r²SCAN predicts that Zr5Sn3Ge [P6_3/mcm] has an electron occupation of the 4s subshell per germanium atom of 1.3, a mean energy of the filled germanium 4s states measured from the Fermi level of -9.02 eV, an electron occupation of the 4p subshell per germanium atom of 2.9 and a mean energy of the filled germanium 4p states measured from the Fermi level of -3.02 eV.

r²SCAN predicts that Ti5NbPt6 [Cmmm] has a worst-axis resistivity scaling figure of merit ρ_0 × λ of 11.8 ×10⁻¹⁶ Ω m² and a spin polarization of the current of -2 %.

r²SCAN gives BaLaMg17 [R3m] a ħω_p of 2.82 eV, a Fermi-surface rms average of v_F of 3.94 ×10⁵ m/s, an interconnect figure of merit ρλ of 26.6 ×10⁻¹⁶ Ω m², a lowest Drude plasma frequency of 2.76 eV, a highest plasma frequency ω_p in any direction of 2.93 eV and a best-axis ρλ of 24.7 ×10⁻¹⁶ Ω m².

r²SCAN predicts that Ca2GaRhO6 [P21/c] has a d ln μ/d ln V of the magnetic moment μ of 0.06 and a bulk modulus −V(∂P/∂V) of 177 GPa.

r2SCAN+U+rVV10 gives CrSn2F6 [P-1] an average Bader volume per Cr atom of 11.1 Å^3, an average Bader volume per Sn atom of 22.7 Å^3 and an average Bader volume per F atom of 13.7 Å^3.

r²SCAN predicts that SrPd4SbAs2 [P4/mmm] has a mean atomic volume of 19.7 Å³/atom.

r2SCAN shifted to the HSE06 gap gives Rb3Li2AuF9 [P-3m1] a calculated blueshift of the absorption onset from the bandgap of 0.04 eV, an absorption threshold for vertical transitions at α = 10 μm⁻¹ of 2.59 eV, a direct optical absorption coefficient α at λ = 589 nm of 1.7 per μm and an ideal solar cell efficiency η (thickness L = 0.5 μm, direct absorption) of 11.7 %.

r2SCAN+rVV10 predicts that C20H12F4N2 [P21/c] has a b-axis hole effective mass of 2.5 m0.